compound  symmetry  theory  result
double perovskite BiKCs$_2$F$_6$  -  HSE06  calculated least direct gap 6.51 eV
MgSc$_3$  Pm$\bar{3}$m  PBE  volume 24.1 Å³ per atom
YO$_2$H$_2$Cl  P2$_1$/m  HSE06  calculated band gap 6.20 eV
MgCs$_2$BrCl$_3$  Pnma  HSEsol  volume 35.0 Å³ per atom